{"compound": "PbSn₂Te₃(010) surface", "space_group": "Immm", "system": "film thickness 15.9 Å", "method": "DFT (PBEsol)", "surface energy per unit area [J/m2]": 0.24}
{"compound": "rutile titanium dioxide(001) surface", "space_group": "P4₂/mnm", "system": "film thickness 7.4 Å", "experiment": "TiO2 (rutile, P42/mnm): mean surface energy 2.2 J/m² (calorimetry)", "method": "SevenNet-l3i5 (machine-learned potential)", "surface energy per unit area [J/m2]": 1.51}
{"compound": "Ir3Se2Te4", "space_group": "C2/m", "system": "(110) surface, 3.9 Å film", "method": "PET-OMat-S (machine-learned potential)", "surface energy per unit area [J/m2]": 0.70}
{"compound": "Hg4ZnSe4Te", "space_group": "Imm2", "system": "(100) surface, 8.6 Å film", "method": "DFT (PBEsol)", "surface energy per unit area [J/m2]": 0.20}
{"compound": "NiGe₄(001) surface", "space_group": "P4/nbm", "system": "film thickness 10.4 Å", "method": "r2SCAN meta-GGA", "remark": "doubtful", "surface energy per unit area [J/m2]": 0.57}
{"compound": "CsCrSe₂(112̄0) surface", "space_group": "R3̄m", "system": "film thickness 7.7 Å", "method": "DFT (PBEsol)", "surface energy per unit area [J/m2]": 0.39}
{"compound": "Ca₄FeO₅(001) surface", "space_group": "I4/m", "system": "film thickness 9.4 Å", "method": "DFT (PBEsol)", "surface energy per unit area [J/m2]": 0.67}
{"compound": "Y₄PtZn₂Al(112̄0) surface", "space_group": "R3̄m", "system": "film thickness 9.9 Å", "method": "DFT (PBEsol)", "surface energy per unit area [J/m2]": 1.16}
{"compound": "Sc₂Cu₂Sn(110) surface", "space_group": "Cmmm", "system": "film thickness 11.9 Å", "method": "HSE06 hybrid DFT", "remark": "doubtful: it includes the strain energy of another functional's geometry", "surface energy per unit area [J/m2]": 1.49}
{"compound": "titanium(112̄0) surface", "space_group": "R3̄m", "system": "film thickness 5.8 Å", "experiment": "Ti (phase not stated): mean surface energy 1.7 J/m² (high temperature, printed temperature unit doubtful)", "method": "r2SCAN meta-GGA", "surface energy per unit area [J/m2]": 2.01}
{"compound": "Sc₃PdNi₂(110) surface", "space_group": "P4/mmm", "system": "film thickness 9.0 Å", "method": "DFT (PBEsol)", "surface energy per unit area [J/m2]": 1.40}
{"compound": "Sc2HfP2", "space_group": "P4/mbm", "system": "(100) surface, 13.8 Å film", "method": "DFT (PBEsol)", "surface energy per unit area [J/m2]": 2.08}
{"compound": "Bi₂Si₂O₇(110) surface", "space_group": "C2/m", "system": "film thickness 5.6 Å", "method": "SG4", "remark": "doubtful: it includes the strain energy of another functional's geometry", "surface energy per unit area [J/m2]": 0.68}
{"compound": "ZnPbF₆(112̄0) surface", "space_group": "R3̄", "system": "film thickness 13.1 Å", "method": "r2SCAN+rVV10", "remark": "doubtful: it includes the strain energy of another functional's geometry", "surface energy per unit area [J/m2]": 0.76}
{"compound": "LaRuIn₄(001) surface", "space_group": "Pmma", "system": "film thickness 22.2 Å", "method": "r2SCAN+SOC", "remark": "doubtful: it includes the strain energy of another functional's geometry", "surface energy per unit area [J/m2]": 0.99}
{"compound": "Zr₃Rh₂AuAl₃(101̄0) surface", "space_group": "P6̄2m", "system": "film thickness 18.8 Å", "method": "MS-B86bl", "remark": "doubtful: it includes the strain energy of another functional's geometry", "surface energy per unit area [J/m2]": 2.07}
{"compound": "La₂CoCuO₆(112̄0) surface", "space_group": "R3̄", "system": "film thickness 10.9 Å", "method": "SevenNet-l3i5 (machine-learned potential)", "surface energy per unit area [J/m2]": 0.53}
{"compound": "MgPtPd₄(100) surface", "space_group": "Cmmm", "system": "film thickness 5.9 Å", "method": "mBEEF", "remark": "doubtful: it includes the strain energy of another functional's geometry", "surface energy per unit area [J/m2]": 1.60}
{"compound": "MoCr8", "space_group": "I4/mmm", "system": "(101) surface, 5.4 Å film", "method": "r2SCAN meta-GGA", "surface energy per unit area [J/m2]": 3.75}
{"compound": "RuIr₅Ga₄(101) surface", "space_group": "P4/mmm", "system": "film thickness 11.2 Å", "method": "r2SCAN meta-GGA", "surface energy per unit area [J/m2]": 2.04}
{"compound": "Y₃RhGa₃Sn₂(101̄0) surface", "space_group": "P6̄2m", "system": "film thickness 18.6 Å", "method": "N12", "remark": "doubtful: it includes the strain energy of another functional's geometry", "surface energy per unit area [J/m2]": 1.04}
{"compound": "Y3Ru2Au", "space_group": "P4/mmm", "system": "(110) surface, 12.0 Å film", "method": "DFT (PBEsol)", "surface energy per unit area [J/m2]": 1.49}
{"compound": "PdPbF₆(112̄0) surface", "space_group": "R3̄m", "system": "film thickness 3.7 Å", "method": "r2SCAN+rVV10", "surface energy per unit area [J/m2]": 0.36}
{"compound": "Co₂PtNi₄(010) surface", "space_group": "Imm2", "system": "film thickness 3.5 Å", "method": "r2SCAN meta-GGA", "remark": "doubtful: it includes the strain energy of another functional's geometry", "surface energy per unit area [J/m2]": 2.32}
{"compound": "YAgSe₂(100) surface", "space_group": "P4̄2₁m", "system": "film thickness 9.9 Å", "method": "MACE-MPA-0 (machine-learned potential)", "surface energy per unit area [J/m2]": 0.46}
{"compound": "ordered Hg₀.₅Zn₀.₅Te(010) surface", "space_group": "Pna2₁", "system": "film thickness 8.9 Å", "method": "r2SCAN+rVV10", "surface energy per unit area [J/m2]": 0.30}
{"compound": "MoIr₃Al₂(110) surface", "space_group": "P4/mmm", "system": "film thickness 8.1 Å", "method": "DFT (PBEsol)", "surface energy per unit area [J/m2]": 2.78}
{"compound": "CoPt3", "space_group": "Pm-3m", "system": "(111) surface, 8.8 Å film", "method": "optB86b-vdW", "remark": "doubtful: it includes the strain energy of another functional's geometry", "surface energy per unit area [J/m2]": 2.03}
{"compound": "Ga₂Al₃PAs₄(112̄0) surface", "space_group": "R3m", "system": "film thickness 8.0 Å", "method": "DFT-LDA", "remark": "doubtful: it includes the strain energy of another functional's geometry", "surface energy per unit area [J/m2]": 0.87}
{"compound": "ZrTi2Mn", "space_group": "P4/mmm", "system": "(110) surface, 4.2 Å film", "method": "DFT-LDA", "remark": "doubtful: it includes the strain energy of another functional's geometry", "surface energy per unit area [J/m2]": 1.98}
{"compound": "Pb2Cd2S3Te", "space_group": "Cm", "system": "(010) surface, 8.2 Å film", "method": "PET-MAD-S 1.6 (machine-learned potential)", "remark": "doubtful: the cells may differ in a second way, such as a distortion that only some of them made, so their differences needn't come from the stated change", "surface energy per unit area [J/m2]": 0.28}
{"compound": "In2GeSTe2", "space_group": "I4mm", "system": "(110) surface, 11.8 Å film", "method": "SG4", "remark": "doubtful: it includes the strain energy of another functional's geometry", "surface energy per unit area [J/m2]": 0.21}